Calculated properties

With PBE0-D3(BJ) on r2SCAN+rVV10 geometries, we obtain for the reaction P=O + HF → P(F)-OH of one molecule with one P=O bond in borophosphosilicate glass with three B and two P to 14 Si (modelled as Si28B6P4O75) (lowest found in a search over such bonds) (remark: the same calculation in r2SCAN+rVV10 missed its lab check on reaction energies; the glass is a bond-switching model) a ΔrE relative to the infinitely separated molecule and glass, negative if exoergic of -0.46 eV.
With LDA + Landauer transport, we obtain for the W/WO2/W trilayer of bcc W(110) and approximately 7 Å of WO2 quenched from the melt (the lowest in energy of 3 small samples, listed from the bottom up, close-packed rows parallel) (remark: the same calculation in r2SCAN missed its lab check on sharp joins of pure metals; a learned potential made the glass; the film has reacted with the leads; its magnetic state is unsure) an area-normalized resistance of 6.88 fΩ m², a 1 − T̄ (T̄ = mean electron transmission probability) of 86.4 % and a ballistic Landauer conductance per unit area of 0.1256 ×10¹⁵ S/m².
With RPBE//rev-vdW-DF2, we obtain for the reaction MoCp(CO)(NO)* → MoCp(CO)* + NO* on Mo(111) (remark: the saddle has no imaginary mode on a rigid slab) an activation barrier relative to the adsorbed reactant of 0.61 eV.
Calculations on the reaction GaCl3(g) + H* → GaCl2* + HCl(g) (exchange with a surface group; the molecule's Cl atom bonds to the surface group's H atom, and the rest of the molecule stays on the surface) at a surface N adatom on GaN(0001)-(2×2):H with N adatoms (1.05 nm² cell) with transition-state theory on rev-vdW-DF2//r2SCAN+rVV10 (remark: not checked against measurements; the products lie above the transition state; the saddle may be that of another motion) yield a log10 of the rate in s⁻¹ per unoccupied site for gas-phase reactant at 1 Torr crossing the barrier at 1100 °C of 2.2, a base-10 logarithm of the rate constant (s⁻¹) at 700 °C, with the adsorbed state as the initial state of -0.8, a base-10 logarithm of the rate constant (s⁻¹) at 900 °C, with the adsorbed state as the initial state of 1.8 and a base-10 logarithm of the rate constant (s⁻¹) at 1100 °C, with the adsorbed state as the initial state of 3.6.
With DFT-r2SCAN, we obtain for SnO2 (P42/mnm) with Cl on 1.56% of the O sites (8.6×10²⁰ cm⁻³) (periodic array of neutral dopants, at the undoped r2SCAN lattice, site symmetry mm2, no spin-orbit coupling) (remark: not checked against measurements; another form is close in energy, and other methods may prefer it) a Fermi level position with respect to the conduction band edge (EF − Ec) of 1.103 eV.
Calculations on a nitrogen–titanium defect pair (N_O–Ti_Hf) in monoclinic hafnium(IV) oxide (charge +2, at a 3-fold site of O, C1 symmetry) with PBEsol at r2SCAN's lattice yield a N–O bond length at the defect of 1.369 Å.
With PBEsol (partly with r2SCAN force constants) + T-matrix, we obtain for Na on C's site in 4H-SiC (space group P63mc) (4H polytype, hexagonal (h) C site, charge +3, Na relaxed off the site, like an interstitial beside a vacancy) (remark: not checked against measurements; the defect's scattering is probably a little low; a weak resonance can come from the cell's size; from a small supercell, whose images affect the defect strongly; rough, as a distortion around the defect is nearly unstable) a resonance frequency for phonon scattering of 2.9 THz.
With PBE0-D3(BJ)//ωB97X-D3(BJ), we obtain for the gas-phase dissociation AlBr3(py) → AlBr3 + pyridine (py: pyridine) (remark: not checked against measurements) a dissociation energy at 0 K of 1.73 eV.
With LC-ωPBE-D3(BJ)/SMD//B3LYP-D4, we obtain for aqueous-phase Si–O bond scission in the SiO2 cluster model Si(OSiH3)3-OH by CH3COOH (3 further explicit waters, etchant at 1 mol/L, associative path) (remark: this method missed its lab check) a complexation free energy at 25 °C (reactant complex minus separated reactants) of 15.8 kJ/mol, a Gibbs free energy of the first transition state (Si-O bond formation and H transfer) relative to the separated reactants at 25 °C of 60.7 kJ/mol, a ΔGIM relative to the sum of the isolated reactants (adduct intermediate, T = 25 °C) of 55.0 kJ/mol, a free energy of the second transition state (Si–O bond breaking) relative to the isolated reactants at 25 °C of 67.8 kJ/mol and a free energy of the product complex with respect to the isolated reactants at 25 °C of 45.5 kJ/mol.
With PBEsol on r2SCAN geometries, we obtain for iridium in place of an ruthenium atom in amorphous Ru70Ta30 (mean over sites) (remark: the same calculation in r2SCAN missed its lab check; a learned potential made the glass; sites were chosen for an easy hop of the host's atom) a difference in vacancy-mediated diffusion activation energy from Ru self-diffusion, taken as barrier difference less vacancy binding energy of -0.01 eV.
Calculations on the reaction Hacac → acac* + H* (by O-H scission, with the H going to the surface's N; Hacac = acetylacetone (enol)) on clean TiN(100) (1.16 nm² cell) with RPBE//r2SCAN+rVV10 (remark: r2SCAN+rVV10 missed its lab check on barriers; a structure isn't fully relaxed) yield an activation barrier from the adsorbed state of 0.76 eV and a transition-state energy relative to the separated reactants of 0.66 eV.
Calculations on Sc-substituted wurtzite GaN (25% cation-site substitution) ((0001) film at 0% biaxial strain, one quasi-random Ga36Sc12N48 cell, single domain) with DFT-PBEsol (remark: the same calculation in r2SCAN+rVV10 missed its lab check) yield a piezoelectric strain coefficient d33,f of a clamped thin film, normal to the film plane of 5.77 pm/V.
With HSE06 on r2SCAN geometries, we obtain for an O atom (bonded to 1 In, 1 Ga and 1 Zn; 3.52 Å from the defect) at interstitial H (charge -1; as a hydroxyl; nearest metals Zn at 2.6 Å, Zn at 2.7 Å, In at 2.7 Å, In at 2.9 Å and Zn at 3.4 Å) in amorphous form of InGaZnO4 (remark: such values missed their lab check; a learned potential made the glass; it may ionize in a larger cell; metals trap two of the electrons, and in HSE06 such forms are almost never as stable as charge +1) a ¹⁷O quadrupolar coupling constant C_Q of 4.81 MHz.
Calculations on SiCl3OCH3 adsorbed on Si-terminated NbSi2(10-12) with rev-vdW-DF2 (remark: this method missed its lab check on binding energies) yield a harmonic-oscillator adsorption free energy at 10 Pa, 200 °C of 0.79 eV, a harmonic-oscillator adsorption free energy at 10 Pa, 300 °C of 1.04 eV and a harmonic-oscillator adsorption free energy at 10 Pa, 400 °C of 1.29 eV.
Calculations on HfO2 in the polar orthorhombic Pca2_1 structure with Y replacing 12.5% and Si replacing 6.25% of the cations, charge-balanced by vacancies on 3.12% of the O sites (stress-free, one quasi-random Hf26Y4Si2O62 cell) with DFT-HSE06 (remark: not checked against measurements; the polar phase is strongly distorted) yield an average ion-clamped dielectric constant ε∞ of 4.14.
Calculations on an In atom (bonded to 5 O; 3.43 Å from the defect) at an O vacancy (charge +2; the missing O was bonded to 4 Zn; nearest metals Zn at 1.9 Å, Zn at 2.0 Å, Zn at 2.1 Å, Zn at 2.5 Å and Zn at 2.9 Å) in amorphous ternary oxide containing indium and zinc in a mole ratio of 1 to 5 with DFT-r2SCAN (remark: such values missed their lab check, which had only other elements; a learned potential made the glass) yield a ¹¹⁵In NMR quadrupolar coupling parameter C_Q of 192 MHz and an asymmetry parameter of the nuclear quadrupole interaction of 0.53.
Calculations on the CsCl-type NiAl(110) / about 10 Å of melt-quenched TaN / CsCl-type NiAl(110) junction (the lowest in energy of 3 small samples, listed from the bottom up, close-packed rows parallel) with PBEsol + Landauer transport (remark: the same calculation in r2SCAN missed its lab check on sharp joins of pure metals; a learned potential made the glass) yield an area-normalized resistance of 3.42 fΩ m², a 1 − T̄ (T̄ = mean electron transmission probability) of 78.2 % and a ballistic Landauer conductance per unit area of 0.2284 ×10¹⁵ S/m².
Calculations on the reaction O-[C3H9Si]* + HfCl4 → O-HfCl3* + [C3H9Si]Cl at a full inhibitor layer of (dimethylamino)trimethylsilane (bound by SiMe3(NMe2) + H* → SiC3H9* + C2H7N; 3.4 per nm²) on a-TiO2 (4.1 OH/nm²) (1.46 nm² cell) with rev-vdW-DF2//r2SCAN+rVV10 (remark: not checked against measurements; one patch of a glass that a learned potential made) yield an overall energy change of reaction from isolated reactants to isolated products of -0.48 eV.
With rev-vdW-DF2//r2SCAN+rVV10, we obtain for the reaction O-H* + RuCpEt(CO)2 → O-RuEt(CO)2* + CpH (RuCpEt(CO)2 = dicarbonyl(cyclopentadienyl)(ethyl)ruthenium) on amorphous Al2O3 with 7.2 OH per nm² (1.11 nm² cell) (remark: r2SCAN+rVV10 missed its lab check on barriers; a higher saddle may lie on the way; one patch of a glass that a learned potential made; the slab has a lower form) a transition-state energy relative to the separated reactants of 0.51 eV.
Calculations on an adlayer of atomic Cl on Si-terminated ZrSi2(021) (axes c < a < b) (0.92 nm² cell) with optB88-vdW//rev-vdW-DF2 (remark: not checked against measurements; the surface itself rearranges; at best metastable in rev-vdW-DF2; may be far too high, as forms that rebuild the surface were set aside) yield an E_f per adsorbate at 12.0 nm⁻² (average, referenced to Cl2(g)) of -1.83 eV.
With DFT-HSE06, we obtain for Zn on In's site next to a vacancy of In in bixbyite In2O3 (space group Ia-3) (charge -1, spin 1/2, on the In site with 6 O at a mean 2.18 Å and the In site with 6 O at a mean 2.19 Å, about C1 symmetry, nucleus: O with 1 Zn at 2.13 Å and 3 In at 2.17 to 2.20 Å, 2.88 Å from the atom with the most spin) a ¹⁷O isotropic hyperfine coupling constant of -4.02 MHz, a ¹⁷O anisotropic HFCC A_aniso (A∥ = A_iso + 2A_aniso) of -2.54 MHz, a spin-up minus spin-down electron count in the atom's Voronoi cell of 0.013 electrons, a local s-channel spin population (PAW-sphere projection) of 0.001 electrons and a PAW-sphere p spin population of the atom of 0.012 electrons.
With rev-vdW-DF2, we obtain for the band of the N-H stretch of weakly hydrogen-bonded NH bonded to two Si (2 modes per cell) at the reacting site before the step N-H* + MoCl5 → N-MoCl4* + HCl on β-Si3N4(0001) with 6.0 NH2 and 6.0 NH per nm² (1.5 nm² cell) an avg. bond length (stretching bonds) of 1.032 Å.
Calculations on the gas-phase reaction Lu(NEt2)3 → Lu(NEt2)2 + NEt2 with r2SCAN-D4//PBE0-D3(BJ) (remark: not checked against measurements) yield a bond dissociation enthalpy, ΔH_298 of 336.2 kJ/mol.
Calculations on the reaction [C2H3O2]* + MoO2Cl2 → Cl* + [C2H3O2]MoO2Cl* at a full inhibitor layer of acetic acid (bound by AcOH → C2H3O2* + ½ H2; 6.8 per nm²), less one molecule per cell, on clean Co(0001) (1.47 nm² cell, gas at 10 Pa) with transition-state theory on rev-vdW-DF2//r2SCAN+rVV10 (remark: not checked against measurements; a lower path may exist; from a constrained structure, not a true saddle; the product can fall back, so it assumes a further step that takes 1 s; the top may be a constrained point on the way into the layer; with estimated vibrations) yield a common logarithm of the net per-site reaction rate in s⁻¹ at 250 °C, competition from other reactions ignored of -1.1, a common logarithm of the net per-site reaction rate in s⁻¹ at 400 °C, competition from other reactions ignored of -3.9 and a common logarithm of the net per-site reaction rate in s⁻¹ at 550 °C, competition from other reactions ignored of -5.6.
With DFT (LDA), we obtain for perovskite CaTiO3 with 2 Ta substituting for Ti and 1 Ca vacancy per 8 formula units (lowest arrangement found, stress-free, space group P1, pseudocubic axes a ≤ b ≤ c, single domain at 0 K and fixed strain) (remark: the same calculation in r2SCAN+rVV10 missed its lab check; the cell is polar, so this may be a frozen ferroelectric's response; r2SCAN+rVV10 overestimates undoped CaTiO3's permittivity) a Tr(ε_static)/3 of 81.2, an εa(0) of 96.8, an εb(0) of 93.6 and a static dielectric constant along c of 53.2.
Calculations on Ru(C6H6) adsorbed on Al-terminated RuAl(100) with r2SCAN+rVV10//rev-vdW-DF2 (remark: the same calculation in rev-vdW-DF2 missed its lab check) yield a formation energy with Ru(s), CH4(g) and H2(g) as reference states of 6.51 eV.
With HISS + transition-state theory with a kT/h prefactor, we obtain for oxygen vacancy near the a-HfO2/a-SiO2 interface (0.8 Å into the amorphous SiO2 from interface 1, total charge +1, reaction: H in the O vacancy → the vacancy + H on a nearby anion) (remark: one path at one site in one model; not checked against measurements) a common logarithm of the forward rate coefficient in s⁻¹, with zero-point correction, at 125 °C of -2.0, a common logarithm of the forward rate coefficient in s⁻¹, with zero-point correction, at 400 °C of 4.3, a log10 kr (s⁻¹, ZPE-corrected, T = 125 °C) of -9.5 and a log10 kr (s⁻¹, ZPE-corrected, T = 400 °C) of -0.1.
With r2SCAN+rVV10//rev-vdW-DF2, we obtain for the cleavage of adsorbed CNH into NH* and C* at the IrSi(011) surface terminated by Si atoms (Miller indices for b < a < c) (remark: not checked against measurements) a reaction energy at infinite separation of the adsorbed species of 1.49 eV.
With LC-ωPBE-D3(BJ)/SMD//B3LYP-D4, we obtain for cleavage of the Si–O bond in Si(OSiH3)2(CH3)-OSiH3, a molecular model of low-k organosilicate glass, by aqueous HF (3 further explicit waters, etchant at 1 mol/L, associative path) (remark: this method missed its lab check) a Δ‡G at 25 °C (greatest increase from the reactants or any preceding local minimum) of 73.7 kJ/mol and a log10 k (Eyring, per bond, k in s⁻¹, 25 °C, 1 M etchant) of -0.1.
Calculations on lutetium monosilicide (LuSi) (space group Cmcm, #63) (0.2 at.% excess Si) with RPBE + transition-state theory with r2SCAN vibrations (remark: the same calculation in r2SCAN missed its lab check on diffusion in compounds; a lower path may exist) yield an activation energy for net-transport (not tracer) diffusion of Si along the a axis at 300 °C of 1.97 eV, a log₁₀(Da / cm² s⁻¹) for net Si transport at 100 °C (non-tracer) of -32.9, a log₁₀(Da / cm² s⁻¹) for net Si transport at 300 °C (non-tracer) of -23.6 and a log₁₀(Da / cm² s⁻¹) for net Si transport at 400 °C (non-tracer) of -21.0.
Calculations on a shorted capacitor of wurtzite Al0.67Sc0.33N (0001) between Al(111) electrodes (8 cation planes thick, ordered alloy with zigzag chains of the rarer cation, fcc Al strained to fit the film, abrupt single-domain model, with 1/3 H added for each outermost cation at its top interface, polarized away from the top interface) with TASK on r2SCAN+rVV10 geometries (remark: not checked against measurements; an electrode reconstructed; an electrode reconstructed in the reference capacitor) yield an n-type Schottky barrier shift at the top interface with respect to the stoichiometric case of 0.02 eV.
With ωB97M-V//ωB97X-D3(BJ), we obtain for the gas-phase dissociation RuMeF⁻ → RuMe⁻ + F (remark: not checked against measurements; a structure keeps a stray imaginary mode; spin-contaminated) a reaction energy for dissociation at 0 K of 5.71 eV.